Q: What does HSE06 on r2SCAN geometries give for an O atom (bonded to 2 Ga and 1 Zn; 2.75 Å from the defect) at an O vacancy (charge 0; the missing O was bonded to 1 In, 2 Ga and 1 Zn; nearest metals Ga at 1.6 Å, In at 1.7 Å, Ga at 2.5 Å, Zn at 2.6 Å and In at 3.8 Å) in amorphous In-Ga-Zn-O (In:Ga:Zn = 1:2:1) (remark: such values missed their lab check; a learned potential made the glass)?
A: The ¹⁷O QCC (C_Q) is 5.06 MHz.

Task: estimate the HSE06 on r2SCAN geometries result for an O atom (bonded to 2 In and 1 Zn; 3.32 Å from the defect) at an O vacancy (charge +2; the missing O was bonded to 4 In; nearest metals In at 2.3 Å, In at 2.3 Å, In at 2.6 Å, In at 2.6 Å and In at 3.3 Å) in amorphous In-Ga-Zn-O (In:Ga:Zn = 4:2:3) (remark: such values missed their lab check; a learned potential made the glass).
Answer: ¹⁷O QCC (C_Q) 6.09 MHz

Task: estimate the r²SCAN result for an O atom (bonded to 1 Ga and 3 Zn at 1.91 to 2.07 Å) in amorphous In-Ga-Zn-O (In:Ga:Zn = 1:1:4) (pristine, quenched model 1) (remark: such values missed their lab check; a learned potential made the glass).
Answer: ¹⁷O QCC (C_Q) -1.35 MHz and EFG asymmetry parameter η 0.47

Q: What does r2SCAN with semicore states give for an O atom (bonded to 1 In, 1 Ga and 1 Zn at 1.87 to 2.12 Å) in amorphous In-Ga-Zn-O (In:Ga:Zn = 1:3:6) (pristine, quenched model 1) (remark: such values missed their lab check; a learned potential made the glass)?
A: The ¹⁷O QCC (C_Q) is 4.53 MHz.

Task: estimate the r2SCAN with semicore states result for an O atom (bonded to 4 Zn at 1.92 to 2.06 Å) (the lower in coupling of 2 such) in amorphous oxide of In and Zn in the atomic ratio 1:5 (pristine, quenched model 1) (remark: such values missed their lab check; a learned potential made the glass).
Answer: ¹⁷O QCC (C_Q) -1.98 MHz

Task: estimate the r2SCAN with semicore states result for an O atom (bonded to 2 In and 3 Zn at 2.04 to 2.43 Å) in amorphous In-Ga-Zn-O (In:Ga:Zn = 5:1:6) (pristine, quenched model 4) (remark: such values missed their lab check; a learned potential made the glass).
Answer: ¹⁷O QCC (C_Q) 1.45 MHz

Task: estimate the LAK on r2SCAN geometries result for an O atom (bonded to 2 In and 1 Ga; 3.15 Å from the defect) at an O vacancy holding two H (charge +2; as one H on metal and a hydroxyl; the missing O was bonded to 1 In and 2 Ga; nearest metals Ga at 1.6 Å, In at 2.1 Å, Ga at 2.7 Å, Ga at 3.0 Å and In at 3.2 Å) in amorphous oxide of In and Ga in the atomic ratio 1:1 (remark: such values missed their lab check; a learned potential made the glass; the sign means little, as η is near 1).
Answer: ¹⁷O QCC (C_Q) 3.93 MHz

Task: estimate the HSE06 on r2SCAN geometries result for an O atom (bonded to 3 In; 3.35 Å from the defect) at an O vacancy (charge +2; the missing O was bonded to 3 In; nearest metals In at 2.2 Å, In at 2.6 Å, In at 2.7 Å, In at 3.4 Å and In at 3.7 Å) in amorphous-phase In2O3 (remark: such values missed their lab check; a learned potential made the glass; includes a lasting rearrangement of the glass).
Answer: ¹⁷O QCC (C_Q) 5.04 MHz

Task: estimate the r²SCAN result for an O atom (bonded to 2 In and 2 Zn; 3.83 Å from the defect) at an O vacancy holding two H (charge 0; as two H on metals; the missing O was bonded to 2 In and 1 Ga; nearest metals Ga at 1.8 Å, In at 2.3 Å, Zn at 2.8 Å, In at 2.9 Å and Zn at 3.5 Å) in amorphous InGaZnO4 (cooled at 270 K/ps) (remark: such values missed their lab check; a learned potential made the glass; includes a lasting rearrangement of the glass).
Answer: ¹⁷O QCC (C_Q) 1.68 MHz and EFG asymmetry parameter η 0.41

Task: estimate the r²SCAN result for an O atom (bonded to 2 Ga and 1 Zn; 2.86 Å from the defect) at an O vacancy holding one H (charge -1; as H on metal; the missing O was bonded to 2 Ga and 2 Zn; nearest metals Ga at 1.5 Å, Ga at 1.6 Å, Zn at 1.9 Å, Zn at 2.4 Å and Zn at 2.9 Å) in amorphous oxide of Ga and Zn in the atomic ratio 1:1 (remark: such values missed their lab check; a learned potential made the glass; metals trap two of the electrons, and in HSE06 such forms are almost never as stable as charge +1).
Answer: ¹⁷O QCC (C_Q) 4.59 MHz and EFG asymmetry parameter η 0.27

Task: estimate the LAK on r2SCAN geometries result for an O atom (bonded to 1 In, 1 Ga and 2 Zn; to 1 Ga and 2 Zn without the defect; 2.77 Å from the defect) at interstitial H (charge -1; as H on metal; nearest metals In at 1.8 Å, Ga at 2.0 Å, Ga at 2.6 Å, Zn at 2.8 Å and In at 3.4 Å) in amorphous In-Ga-Zn-O (In:Ga:Zn = 5:1:3) (remark: such values missed their lab check; a learned potential made the glass; usually not the lowest form at this charge).
Answer: ¹⁷O QCC (C_Q) -2.90 MHz

Q: What does HSE06 on r2SCAN geometries give for an O atom (bonded to 1 In, 1 Ga and 1 Zn at 1.79 to 2.12 Å) in amorphous In-Ga-Zn-O (In:Ga:Zn = 2:1:2) (pristine, quenched model 4) (remark: such values missed their lab check; a learned potential made the glass)?
A: The ¹⁷O QCC (C_Q) is 4.44 MHz.

Q: What does LAK on r2SCAN geometries give for an O atom (bonded to 3 Ga at 1.81 to 1.91 Å) in amorphous-phase Ga2O3 (pristine, quenched model 3) (remark: such values missed their lab check; a learned potential made the glass)?
A: The ¹⁷O QCC (C_Q) is 5.56 MHz.

Task: estimate the LAK on r2SCAN geometries result for an O atom (bonded to 2 Ga and 1 Zn; to 3 Ga without the defect; 2.55 Å from the defect) at an O vacancy (charge +2; the missing O was bonded to 1 In and 2 Ga; nearest metals Ga at 1.7 Å, Ga at 2.1 Å, In at 2.8 Å, Zn at 3.0 Å and Ga at 3.4 Å) in amorphous In-Ga-Zn-O (In:Ga:Zn = 1:4:1) (remark: such values missed their lab check; a learned potential made the glass).
Answer: ¹⁷O QCC (C_Q) 4.24 MHz

Q: What does HSE06 on r2SCAN geometries give for an O atom (bonded to 1 In, 2 Ga and 1 Zn at 1.89 to 2.20 Å) in amorphous In-Ga-Zn-O (In:Ga:Zn = 1:1:2) (pristine, quenched model 4) (remark: such values missed their lab check; a learned potential made the glass)?
A: The ¹⁷O QCC (C_Q) is -2.61 MHz.

Task: estimate the HSE06 on r2SCAN geometries result for an O atom (neighbours Zn at 1.98 Å (which has 4 O), In at 2.10 Å (5 O), Zn at 2.12 Å (5 O), In at 2.26 Å (6 O); 3.82 Å from the defect) at interstitial H (charge -1; as H on metal; nearest metals In at 1.8 Å, In at 2.0 Å, In at 2.4 Å, In at 3.2 Å and In at 3.6 Å) in amorphous In-Ga-Zn-O (In:Ga:Zn = 4:1:1) (remark: such values missed their lab check; a learned potential made the glass; the structure isn't a minimum in HSE06; usually not the lowest form at this charge; includes a lasting rearrangement of the glass).
Answer: ¹⁷O QCC (C_Q) 2.27 MHz and EFG asymmetry parameter η 0.78

Q: What does r2SCAN with semicore states give for an O atom (bonded to 2 In and 2 Ga at 1.97 to 2.28 Å) in amorphous In-Ga oxide (In:Ga = 1:2) (defect-free, quenched sample 1) (remark: such values missed their lab check; a learned potential made the glass)?
A: The ¹⁷O QCC (C_Q) is 1.50 MHz.

Q: What does r²SCAN give for an O atom (bonded to 2 In and 1 Zn; 2.14 Å from the defect) at interstitial H (charge +1; as a hydroxyl; nearest metals Ga at 2.5 Å, Zn at 2.6 Å, In at 2.7 Å, In at 2.9 Å and In at 3.1 Å) in amorphous In-Ga-Zn-O (In:Ga:Zn = 3:1:1) (remark: such values missed their lab check; a learned potential made the glass)?
A: The ¹⁷O QCC (C_Q) is 3.08 MHz and the EFG asymmetry parameter η is 0.44.

Task: estimate the HSE06 on r2SCAN geometries result for an O atom (of a hydroxyl; neighbours Ga at 1.98 Å (which has 4 O), Zn at 2.26 Å (5 O), In at 2.28 Å (6 O); H at 1.016 Å; 1.02 Å from the defect) at interstitial H (charge +1; as a hydroxyl; nearest metals Ga at 2.3 Å, Zn at 2.5 Å, In at 2.7 Å, Ga at 2.7 Å and Zn at 2.8 Å) in amorphous In-Ga-Zn-O (In:Ga:Zn = 2:1:1) (remark: such values missed their lab check; a learned potential made the glass).
Answer: ¹⁷O QCC (C_Q) 4.55 MHz and EFG asymmetry parameter η 0.56

Task: estimate the LAK on r2SCAN geometries result for an O atom (bonded to 1 In, 1 Ga and 1 Zn; 3.51 Å from the defect) at interstitial H (charge +1; as a hydroxyl; nearest metals Ga at 2.4 Å, Ga at 2.7 Å, In at 2.8 Å, Ga at 3.1 Å and Ga at 3.4 Å) in amorphous In-Ga-Zn-O (In:Ga:Zn = 3:2:1) (remark: such values missed their lab check; a learned potential made the glass).
Answer: ¹⁷O QCC (C_Q) 3.53 MHz

Task: estimate the r²SCAN result for an O atom (bonded to 2 Ga and 1 Zn; 3.09 Å from the defect) at interstitial H (charge -1; as a hydroxyl; nearest metals Ga at 2.3 Å, Ga at 2.8 Å, In at 2.9 Å, Zn at 2.9 Å and In at 3.3 Å) in amorphous In-Ga-Zn-O (In:Ga:Zn = 2:2:1) (remark: such values missed their lab check; a learned potential made the glass; metals trap two of the electrons, and in HSE06 such forms are almost never as stable as charge +1; includes a lasting rearrangement of the glass).
Answer: ¹⁷O QCC (C_Q) 5.06 MHz and EFG asymmetry parameter η 0.58

Q: What does r²SCAN give for an O atom (bonded to 2 In and 1 Ga; 3.08 Å from the defect) at an O vacancy holding two H (charge +2; as one H on metal and a hydroxyl; the missing O was bonded to 1 In and 2 Ga; nearest metals In at 1.8 Å, Ga at 1.8 Å, Ga at 2.7 Å, Ga at 2.9 Å and Ga at 3.5 Å) in amorphous oxide of In and Ga in the atomic ratio 3:1 (remark: such values missed their lab check; a learned potential made the glass)?
A: The ¹⁷O QCC (C_Q) is -2.90 MHz and the EFG asymmetry parameter η is 0.44.

Q: What does HSE06 on r2SCAN geometries give for an O atom (bonded to 4 In; 3.28 Å from the defect) at an O vacancy holding one H (charge +1; as H on metal; the missing O was bonded to 4 In; nearest metals In at 2.1 Å, In at 2.2 Å, In at 2.6 Å, In at 3.0 Å and In at 3.5 Å) in amorphous oxide of In and Zn in the atomic ratio 2:1 (remark: such values missed their lab check; a learned potential made the glass)?
A: The ¹⁷O QCC (C_Q) is 1.67 MHz.

Q: What does r²SCAN give for an O atom (bonded to 3 Ga at 1.83 to 1.90 Å) in amorphous oxide of Ga and Zn in the atomic ratio 5:1 (pristine, quenched model 1) (remark: such values missed their lab check; a learned potential made the glass)?
A: The ¹⁷O QCC (C_Q) is 6.66 MHz and the EFG asymmetry parameter η is 0.39.